Computed values

When Ni incorporated on an interfacial Al lattice site in a commensurate NiAl(110)/Ru(0001) heterostructure (substituting on the most compressed Al site, one antisite atom per 0.93 nm², matched at 8:15 surface cells, rotated by 30°, Ru strained by -0.2% and -2.2%) is calculated with r2SCAN (remark: not checked against measurements; an idealized interface, with no sites tried inside the Ru), the segregation energy from a substitutional site in bulk NiAl (negative if bound) is -0.05 eV. We ran PBEsol on Co substituting for Ni at the Σ3 (112)[1-10] symmetric tilt grain boundary in CsCl-type NiAl (one solute atom per 0.80 nm²) (remark: not checked against measurements) and found that its segregation energy from a substitutional site in bulk NiAl (negative if bound) (most stable site) is -0.02 eV. When Si substituting for Al at the coincidence interface of NiAl(110) with Ta-terminated WC-type TaN(0001) (substituting on the most compressed Al site, one solute atom per 1.51 nm², matched at 13:20 surface cells, rotated by 16.1°, TaN strained by 1.5% and -0.6%) is calculated with r2SCAN (remark: not checked against measurements; an idealized interface, with no sites tried inside the TaN), the segregation energy from a substitutional site in bulk NiAl (negative if bound) is -0.79 eV. We ran r2SCAN on S substituting for Ni at the coincidence interface of NiAl(110) with bcc Ta(110) (substituting on the most open Ni site, one solute atom per 0.70 nm², matched at 2:3 surface cells, rotated by 0°, Ta strained by 0.1% and 0.1%) (remark: not checked against measurements; an idealized interface, with no sites tried inside the Ta; the solute relaxes over 1 Å off that site) and found that its segregation energy from a substitutional site in bulk NiAl (negative if bound) is -2.48 eV.